Formula & Case & Theory & Remark & Result \\
\hline
unsupported 6-cation-layer Hf0.5Zr0.5O2 (001) slab cleaved from the monoclinic P21/c phase & Hf and Zr in alternate planes, 1×2 cell, bare & r²SCAN+rVV10 & not checked against measurements & average cation Bader charge in cation layer 1 from the surface (averaged over both surfaces) 2.58 e; average cation Bader charge in cation layer 2 from the surface (averaged over both surfaces) 2.66 e; average cation Bader charge in cation layer 3 from the surface (averaged over both surfaces) 2.66 e \\
t-ZrO2 (100) slab in vacuum (P42/nmc, 8 cation layers) & indexed on a 3.6 × 3.6 × 5.2 Å cell, with 2 × (O replaced by 2 F) on each face per 37 Å² cell & r²SCAN+rVV10 & not checked against measurements & average cation Bader charge in cation layer 1 from the surface (averaged over both surfaces) 2.71 e; average cation Bader charge in cation layer 2 from the surface (averaged over both surfaces) 2.72 e; average cation Bader charge in cation layer 3 from the surface (averaged over both surfaces) 2.69 e; average cation Bader charge in cation layer 4 from the surface (averaged over both surfaces) 2.69 e \\